DFT results

InGaZnO4 (amorphous, low density, 5.53 g/cm³), O atom (bonded to 1 In, 1 Ga and 1 Zn; 3.58 Å from the defect) at an O vacancy (charge 0; the missing O was bonded to 2 In and 2 Ga; nearest metals Ga at 1.7 Å, In at 1.8 Å, In at 2.4 Å, Ga at 2.5 Å and In at 3.3 Å) / r2SCAN (remark: not checked against measurements; a learned potential made the glass; with the core hole its sign may differ) / initial-state contribution to the O 1s binding energy shift from the average over O atoms in the defect-free film: -0.59 eV / initial-state O 1s core-level shift (CLS) from the same atom's binding energy in the pristine structure: 0.10 eV
TiN(001)–monoclinic HfO2(010)–TiN(001) sandwich structure, C on O's site (2.2 Å into the monoclinic HfO2(010) from the electrode's outer plane; nearest its centre are C at 0.0 Å, Ti at 2.0 Å and Hf at 2.1 Å) in a stack / PBEsol on r²SCAN geometries (remark: atoms' shifts narrowly missed their lab check; one small model of the interface; the stack has a lower, rebuilt form; includes a wider rearrangement of the stack) / initial-state N 1s BE shift due to the defect for the atom with the lower of 2 distinct values 3.0 Å from its center: -0.06 eV / mean initial-state N 1s core-level shift (CLS) in binding energy due to the defect for 2 atoms at 3.0 Å from its centre (higher in value of 2 inequivalent sets there): 0.01 eV / initial-state contribution to the defect-induced O 1s binding-energy shift of an atom 3.0 Å from the defect's center: 0.67 eV / initial-state O 1s BE shift due to the defect for the atom with the lower of 2 distinct values 3.1 Å from its center: -0.21 eV / initial-state contribution to the defect-induced O 1s binding-energy shift ΔEB of an individual atom 3.1 Å from the defect center (algebraically higher of 2 distinct shifts at that distance): 0.55 eV / initial-state contribution to the defect-induced N 1s binding-energy shift of an atom 3.1 Å from the defect's center: -0.11 eV
isolated neutral Sr–Ta atom pair, lowest state found, V(r)/(Z_1Z_2e²/4πε_0r) / scalar-relativistic r²SCAN (remark: not checked against measurements; lacks spin-orbit coupling, which matters here) / V(r)/[Z₁Z₂e²/(4πε₀r)] at a separation of 1.1 Å: 0.00397 / V(r)/[Z₁Z₂e²/(4πε₀r)] at a separation of 1.2 Å: 0.00282 / V(r)/[Z₁Z₂e²/(4πε₀r)] at a separation of 1.3 Å: 0.00200 / V(r)/[Z₁Z₂e²/(4πε₀r)] at a separation of 1.4 Å: 0.00142 / V(r)/[Z₁Z₂e²/(4πε₀r)] at a separation of 1.5 Å: 0.00101 / V(r)/[Z₁Z₂e²/(4πε₀r)] at a separation of 1.6 Å: 0.000700
the reaction NO* → N* + O* on Ni/Si-terminated NiSi(010) (axes b < a < c) / rev-vdW-DF2 / breaking N-O bond distance at the TS: 1.83 angstrom / ν‡ (magnitude of the imaginary frequency, fixed slab): 398 cm-1 / net Bader charge of the adsorbate at the transition state: -2.29 e / ΔZPE‡ (forward): -0.05 eV
amorphous In-Ga-Zn oxide (In:Ga:Zn = 2:1:3), O vacancy holding one H (charge 0; as H on metal; the missing O was bonded to 2 In, 1 Ga and 1 Zn; nearest metals In at 1.7 Å, In at 1.8 Å, Ga at 2.5 Å, Zn at 2.6 Å and Zn at 3.2 Å) / HSE06 on r²SCAN geometries (remark: not checked against measurements; a learned potential made the glass; this form is never the stable one in HSE06) / second-moment width √M2 of the full In, Ga and H ESR hyperfine envelope: 282.4 mT / rms width of the whole ESR spectrum from In, Ga and H hyperfine coupling with the dominant nucleus omitted: 157.7 mT / spin-density participation ratio normalised to a cell of about 160 atoms: 0.051
clean (110) surface of tungsten, tetrakis(dimethylamido)hafnium adsorbed on a full inhibitor layer of butylamine (bound by BuNH2 → C4H10N* + ½ H2; 6.1 per nm²), less one molecule per cell,, in-plane cell area 1.48 nm², pressure of the gas 10 Pa / transition-state theory on r²SCAN+rVV10 (remark: not checked against measurements; with estimated vibrations) / log10 θ_mol,eq (fractional, non-reactive) at 250 °C: -10.0
polar orthorhombic Hf0.5Zr0.5O2 (space group 29) with cation-site Zn at 3.12% and compensating O vacancies on 1.56% of the O sublattice, zero external stress, one special quasi-random Zr16Hf15ZnO63 cell, domain-wall-free switching with interchange of the spacer and polar layers / HSE06 on r²SCAN+rVV10 geometries (remark: another path to the same state is lower) / theoretical VBM–CBM gap (at the transition state): 5.25 eV
H2SO4-mediated Sn–O bond scission in aqueous Sn(CH3)(OH)2-OSn(OH)2CH3 (a molecular model of a tin-oxo photoresist), 3 additional explicit water molecules, 1 M preassociated etchant, incoming ligand binds to the metal first / r²SCAN-D4/SMD//B3LYP-D4 (remark: this method missed its lab check; the change with temperature is unreliable; the metal has fewer neighbors than in many solids, so may react far more easily than its film; the metal may hold too few waters; ωB97M-V's barriers on metals are below measured ones; forms with a further bridge, which can be much lower, were left out) / per-bond log10 TST rate (rate in s⁻¹) for 1 M preassociated etchant at T = 80 °C: 8.4 / per-bond log10 TST rate (rate in s⁻¹) for 1 M preassociated etchant at T = 160 °C: 9.1
MoOCl3 + SiH(CH3)3 → MoH(O)Cl2 + SiCl(CH3)3 (gas-phase ligand exchange) / transition-state theory with Eckart tunneling on ωB97M-V//ωB97X-D3(BJ) (remark: not checked against measurements) / base-10 logarithm of the limiting high-pressure rate constant k∞ in cm³ molecule⁻¹ s⁻¹ at 100 °C: -18.5 / base-10 logarithm of the limiting high-pressure rate constant k∞ in cm³ molecule⁻¹ s⁻¹ at 200 °C: -17.9 / base-10 logarithm of the limiting high-pressure rate constant k∞ in cm³ molecule⁻¹ s⁻¹ at 300 °C: -17.5 / base-10 logarithm of the limiting high-pressure rate constant k∞ in cm³ molecule⁻¹ s⁻¹ at 400 °C: -17.2
Si substituting for Al at the Σ3 (111)[1-10] symmetric tilt grain boundary in CsCl-type RuAl, 6.49 solute atoms per nm² / LAK + Landauer transport (remark: the same calculation in r2SCAN missed its lab check on pure metals' clean boundaries; the solute hardly binds there; the solute's site lies off the boundary plane; may not be converged) / impurity-induced excess boundary resistance (resistance × area): 0.030 fΩ m² / resistance–area product (RA): 1.56 fΩ m² / electron reflection coefficient R (mean): 68.4 % / Landauer conductance per unit area: 0.4387 ×10¹⁵ S/m²
the gas-phase dissociative ionization e⁻ + AlCl(NHtBu) → Al(NHtBu) + Cl⁺ + 2 e⁻ / ωB97M-V//ωB97X-D3(BJ) (remark: not checked against measurements) / minimum energy thermochemically required for the reaction at 0 K: 16.19 eV
β-gallium oxide [C2/m, No. 12], Re incorporated on the Ga sublattice (ReGa), most stable configuration of each charge state / r2SCAN (remark: not checked against measurements) / (3+/2+) CTL above the VBM: 0.50 eV / pressure coefficient of ε(+3/+2) − EV: -7 meV/GPa / pressure coefficient of EC − ε(+3/+2): 52 meV/GPa
pentatitanium trisilicide [P63/mcm, No. 193], random distribution of titanium vacancies, c = 6.2/100 per lattice site, or 10% relative to Ti sites only / PBEsol / N(EF): 0.64 states/(eV atom)
non-crystalline In-Ga oxide of metal composition In:Ga = 1:1, O atom (bonded to 2 In and 1 Ga; 3.92 Å from the defect) at interstitial H (charge -1; as H on metal; nearest metals Ga at 1.6 Å, In at 1.9 Å, Ga at 2.7 Å, In at 2.9 Å and Ga at 3.0 Å) / r2SCAN (remark: not checked against measurements; a learned potential made the glass; usually not the lowest form at this charge; without the cell's charged background, about 0.2 eV higher per unit of positive charge; with the core hole its sign may differ) / initial-state contribution to the O 1s binding energy shift from the average over O atoms in the defect-free film: 0.15 eV / initial-state O 1s core-level shift (CLS) from the same atom's binding energy in the pristine structure: -0.04 eV
gas-phase abstraction Ir(EtCp)(cod) + CH3 → Ir(cyclo[C(CHCH3)CHCHCHCH])(cod) + CH4, cod: 1,5-cyclooctadiene / transition-state theory with Eckart tunneling on ωB97M-V//ωB97X-D3(BJ) (remark: not checked against measurements) / log10 of the fraction of collisions leading to reaction at 100 °C (high-pressure limit): -9.0 / log10 of the fraction of collisions leading to reaction at 200 °C (high-pressure limit): -8.1 / log10 of the fraction of collisions leading to reaction at 300 °C (high-pressure limit): -7.5 / log10 of the fraction of collisions leading to reaction at 400 °C (high-pressure limit): -7.0
perovskite SrTiO3 with 1 La and 1 Li both substituting for Sr per 4 formula units, most stable arrangement identified, unstressed, Cm (No. 8), pseudo-cubic frame a ≤ b ≤ c, mechanically clamped monodomain at 0 K / PBEsol (remark: the same calculation in r2SCAN+rVV10 missed its lab check; the cell is polar, so this may be a frozen ferroelectric's response; omits the quantum motion that keeps real SrTiO3 non-polar) / smallest eigenvalue of the static dielectric tensor: 35.0 / intermediate principal component of the diagonalized static dielectric tensor: 58.7 / highest principal value of the static permittivity tensor: 89.4
clean (0001) surface of cobalt, reaction MoO2Cl2 → MoO2Cl* + Cl* at a full inhibitor layer of 3-hexyne (bound by hexyne → C6H9* + ½ H2; 3.4 per nm²), less one molecule per cell,, 1.47 nm² supercell / r²SCAN+rVV10 (remark: not checked against measurements; the reference layer relaxed to a lower form) / reaction energy from the separated reactants to the adsorbed products: -2.77 eV
aqueous C6H9N3O2, singlet, protonated at amine N and ring N; ligand, in any protonation state: L-histidinate / B3LYP-D4/C-PCM with no outer waters / maximum harmonic vibrational wavenumber: 3602 cm-1
Ta3B4 [Immm], r2SCAN structure, axes a < b < c / r²SCAN + spin-orbit coupling / specific Sharvin conductance, (001) plane: 0.581 ×10¹⁵ S/m² / specific Sharvin conductance, (100) plane: 0.751 ×10¹⁵ S/m² / specific Sharvin conductance, (010) plane: 0.676 ×10¹⁵ S/m² / specific Sharvin conductance, (110) plane: 0.683 ×10¹⁵ S/m² / specific Sharvin conductance, (101) plane: 0.745 ×10¹⁵ S/m² / specific Sharvin conductance, (011) plane: 0.671 ×10¹⁵ S/m²
the aqueous cleavage of the Si-N bond of Si(NH2)2-NH in the ring Si(NH2)2NH(SiH2NH) (a cluster model of silicon nitride) by H3PO4, 3 further explicit waters, etchant at 1 mol/L, associative path / LC-ωPBE-D3(BJ)/SMD//B3LYP-D4 (remark: this method missed its lab check; in ωB97M-V/SMD it lies below a neighboring minimum, so is no barrier from that side) / free energy of the second transition state (2 hydrogen transfers) with respect to the isolated reactants at 25 °C: -45.3 kJ mol⁻¹
beta-silicon nitride, P incorporated on the Si sublattice adjacent to O incorporated on the N sublattice (PSi–ON), charge +1, spin 1/2, on the N site with 3 Si at a mean 1.73 Å, about Cs symmetry, nucleus: P with 3 N at 1.65 to 1.66 Å, part of the defect and with the most spin / r²SCAN on HSE06 geometries (remark: this charge is never the stable one; the isotropic part lacks core polarization) / ³¹P isotropic hyperfine interaction a_iso: 2104 MHz / anisotropic part of the ³¹P hyperfine tensor, (A∥ − a_iso)/2: 171 MHz
wurtzite ZnO [P63mc], N on O's site, charge +1, spin 1, about C1 symmetry, nucleus: O with 4 Zn at 1.96 to 1.99 Å, 3.15 Å from the atom with the most spin / DD-PBE0 on HSE06 geometries (remark: this charge is never the stable one) / isotropic part of the ¹⁷O hyperfine tensor: -2.79 MHz / b(¹⁷O) in A∥ = a + 2b: -3.64 MHz / nuclear quadrupole coupling constant of ¹⁷O: -0.82 MHz / ∫(ρ↑ − ρ↓) dV over the atom's Voronoi cell: 0.038 electrons
amorphous InGaZnO_x (In/Ga/Zn molar ratio 1/1/2), O atom (bonded to 1 Ga and 2 Zn; 3.34 Å from the defect) at an O vacancy holding two H (charge +2; as one H on metal and a hydroxyl; the missing O was bonded to 2 In and 2 Zn; nearest metals In at 2.0 Å, Zn at 2.5 Å, In at 2.8 Å, Zn at 3.1 Å and Zn at 3.5 Å) / LAK on r²SCAN geometries (remark: such values missed their lab check; a learned potential made the glass) / oxygen-17 quadrupolar coupling C_Q: 4.54 MHz
gaseous RuClBr3⁺, doublet, cation of: tribromochlororuthenium / B2GP-PLYP-D3(BJ)//ωB97X-D3(BJ) / electronic energy of the quartet relative to the doublet: 0.42 eV
otherwise clean 2×1 surface of fully strained Si0.5Ge0.5(001) on Si, in-plane strain −2.0%, reaction SiH3* → SiH2* + H* (decomposition of an adsorbed fragment; the group's H moves to a surface Si atom that is three or more bonds from its site, and its Si atom bonds to a surface Ge atom that is two bonds from its site) at the two atoms of one dimer (Si-SiH3 and Si-H), 2.36 nm² surface cell / HSE06-D3(BJ)//r²SCAN+rVV10 (remark: r2SCAN+rVV10 missed its lab check on barriers; a spin crossing wasn't calculated; a state with two lone dangling bonds may have a lower, spin-polarized form; a structure isn't fully relaxed; one random arrangement of the alloy; the reference surface relaxed to a lower form) / forward activation energy: 1.12 eV / energy barrier of the reverse step: 1.26 eV
first intermediate in the aqueous cleavage of the Si-N bond of Si(NHSiH3)2(NH2)-NHSiH3 (a cluster model of silicon nitride) by F⁻, 3 further explicit waters, etchant at 1 mol/L, associative path; at this point: adduct / B3LYP-D4/C-PCM / r(Si–N_leaving): 1.771 angstrom / internuclear separation R(Si–F) of the new bond: 1.842 angstrom / angle between the newly bound group and the leaving group at the reaction center: 85 °
decomposition of adsorbed Ru(CO)2 to adsorbed Ru(CO) and CO over the ruthenium (0001) surface with 7.9 preadsorbed CO per square nanometer, surface cell area 1.02 nm² / rev-vdW-DF2 (remark: this method missed its lab check on clean surfaces' barriers; the barrier may be too high, as the path starts above the reactants' lowest state) / transition-state energy relative to that on the clean surface, both referenced to the gas phase: 1.52 eV
isolated neutral Si–Sc atom pair, most stable electronic state found, E = 0 for the dissociated atoms / scalar-relativistic r²SCAN (remark: not checked against measurements) / pair potential V(r) at r = 1 Å: 74.76 eV / pair potential V(r) at r = 1.1 Å: 47.12 eV / pair potential V(r) at r = 1.2 Å: 29.51 eV / pair potential V(r) at r = 1.3 Å: 18.52 eV / pair potential V(r) at r = 1.4 Å: 11.59 eV / pair potential V(r) at r = 1.5 Å: 7.090 eV
an isolated pair of neutral P and Mn atoms, lowest electronic state found, relative to the separate atoms / scalar-relativistic r²SCAN (remark: not checked against measurements) / pair potential V(r) at r = 1.8 Å: -1.009 eV / pair potential V(r) at r = 2 Å: -1.962 eV
amorphous SiO2 surface with OH at an areal density of 4.1 nm⁻², Cl atom (bonded to Ta; Cl-Ta 2.33 Å; one of 4 alike) of intact adsorbed TaCl5, adsorbed at an areal density of 0.69/nm² / PBEsol ΔSCF on r²SCAN+rVV10 geometries (remark: not checked against measurements; one small patch, and a learned potential made the glass; the surface is metastable, as it has a lower form) / ΔBE(Cl 2p3/2) vs. Cl bonded to Ta at 2.27 Å in TaCl5(g): -1.73 eV
reaction Rh(acac)3* → Rh(CH3C(O)CHC(CH2)O)(acac)2* + H* on Rh(111) precovered with 23.5 B per nm², 1.57 nm² cell, acac: acetylacetonate / r²SCAN+rVV10//rev-vdW-DF2 (remark: the same calculation in rev-vdW-DF2 missed its lab check on clean surfaces' barriers; the layer has a lower arrangement that the search missed; the surface itself rearranges; the search may have missed a lower arrangement of the layer; the slab's lower magnetic state isn't used; the clean surface's cell may differ in width) / transition-state energy relative to that on the clean surface, both referenced to the gas phase: 2.20 eV
CoCp2 adsorbed on Mo(110), with half a layer of O in threefold hollows (2×1), coverage 0.89 per nm², intact / rev-vdW-DF2 (remark: not checked against measurements) / E_slab+ads − E_slab − E_ads,free: -1.39 eV